## Nb1 Se8 Ta1 Tl6 (space group P-43m, no. 215)
MACE-MPA-0 (machine-learned potential) results
G<sub>VRH</sub>: 7.20 GPa
Young's modulus (Voigt–Reuss–Hill average): 19.43 GPa
maximum zone-centre phonon frequency ω<sub>max</sub> of the modelled cell: 287.0 cm^-1
Tl<sub>3</sub>NbSe<sub>4</sub>–Tl<sub>3</sub>TaSe<sub>4</sub> mixing energy (I-43m endmembers as reference): 0.454 meV per atom
Poisson's ratio ν<sub>H</sub> in the Hill approximation: 0.350
speed of sound (longitudinal, polycrystalline): 2.095 km/s

## Cd4 Mn1 Te5 (space group I-4, no. 82), neutral Cd<sub>Te</sub> defect (next to 4 Cd), 30-atom cell, from the pure elements
MACE-MPA-0 (machine-learned potential) results
E<sub>f</sub>: 2.19 eV

## As4 Cd2 Ge1 Si1 (space group I-4, no. 82)
B3LYP results
calculated band-gap energy: 1.08 eV

## S1 Se1 Zn2 (space group R3m, no. 160)
GLLB-SC results
calculated band-gap energy: 2.71 eV